Simulation summary

in-layer Ti interstitial in free-standing TiS3 monolayer
functional: rev-vdW-DF2
remark: depends on the cell's size; a carrier spreads over the cell; the same atoms are lower as another defect; not checked against measurements
ΔH_f for q = 0 with hcp Ti as the reservoir: -0.70 eV
ΔE_f, neutral charge state, Ti-rich conditions: -0.70 eV
ΔE_f, neutral charge state, S-rich conditions: 3.46 eV

vacancy of Pt beside an adatom of H in free-standing monolayer 1T-PtSe2
functional: r2SCAN+rVV10
remark: depends on the cell's size; the same atoms are lower as another defect; a lower bound, as the guest's own compounds aren't counted; not checked against measurements
E_form of the neutral defect, Pt-rich, H reference: H2 gas: 3.23 eV
E_form of the neutral defect, Se-rich, H reference: H2 gas: 2.16 eV

Zr-substitutional Fe in freestanding ML 1T-ZrS2
functional: r2SCAN+rVV10
remark: a lower bound, as the guest's own compounds aren't counted; not checked against measurements
neutral dopant formation energy in Zr-rich conditions with bcc Fe as the dopant reference: 5.37 eV
neutral dopant formation energy in S-rich conditions with bcc Fe as the dopant reference: 0.18 eV

In adsorbed on free-standing monolayer 1T-PtS2
functional: rev-vdW-DF2
remark: not checked against measurements
formation energy in the neutral charge state (μ_In from bulk In): 0.57 eV

substrate-free 1L 2H-WSe2 containing an intralayer Ru interstitial
functional: HSE06
remark: the same atoms are lower as another defect; a hybrid suits the metal reservoir poorly; not checked against measurements
ΔH_f for q = 0 with hcp Ru as the reservoir: 4.65 eV

2H-MoTe2 (monolayer, free-standing), defect: NH2_Te
functional: rev-vdW-DF2
remark: not checked against measurements
formation energy when neutral (from N2 gas, H2 gas and solid Te): 0.49 eV

P substituting for S in an isolated 2H-WS2 monolayer biaxially compressed by 2%
functional: r2SCAN+rVV10
remark: depends on the cell's size; a carrier spreads over the cell; a lower bound, as the guest's own compounds aren't counted; not checked against measurements
formation energy for q = 0, W-rich, with μ_P set by black P: 0.96 eV
formation energy for q = 0, S-rich, with μ_P set by black P: 2.21 eV

Sn-substitutional Pb in freestanding ML 1T-SnSe2
functional: r2SCAN+rVV10
remark: not checked against measurements
ΔH_f of the neutral defect vs. fcc Pb and α-Sn: 1.08 eV

vacancy of B beside O on N's site in free-standing monolayer h-BN
functional: HSE06
remark: a lower bound, as the guest's own compounds aren't counted; not checked against measurements
E_form of the neutral defect, B-rich, O reference: O2 gas: 2.97 eV
E_form of the neutral defect, N-rich, O reference: O2 gas: 2.97 eV

Lu_Mo point defect in suspended monolayer 2H-MoS2
functional: r2SCAN+rVV10
remark: not checked against measurements
formation energy for charge state q = 0, with μ_Lu from hexagonal close-packed Lu and μ_Mo from body-centered cubic Mo: 0.66 eV

adjacent Re-on-Mo and O-on-Se substitution pair in suspended monolayer 2H-MoSe2
functional: r2SCAN+rVV10
remark: a lower bound, as the guest's own compounds aren't counted; not checked against measurements
energy to form the neutral defect at the Mo-rich limit, taking Re from its hcp phase and O from gaseous O2: -0.61 eV
energy to form the neutral defect at the Se-rich limit, taking Re from its hcp phase and O from gaseous O2: -1.64 eV

Os substituting for Pd in freestanding pentagonal-structured monolayer PdSe2
functional: HSE06
remark: a hybrid suits the metal reservoir poorly; not checked against measurements
formation energy when neutral (from hcp Os and fcc Pd): 2.82 eV

adatom of Zr on free-standing monolayer ZrNCl (β)
functional: HSE06
remark: depends on the cell's size; the same atoms are lower as another defect; not checked against measurements
ΔH_f for q = 0 with hcp Zr as the reservoir: 3.06 eV

an adatom of K on free-standing monolayer 1T-HfSe2
functional: rev-vdW-DF2
remark: depends on the cell's size; not checked against measurements
E^f[D^0] with bcc K as the K reservoir: -1.75 eV

Co adsorbed on free-standing monolayer 1T-SnS2
functional: HSE06
remark: the adatom has sunk in, nearly as a split interstitial; a hybrid suits the metal reservoir poorly; not checked against measurements
ΔH_f for q = 0 with hcp Co as the reservoir: 0.26 eV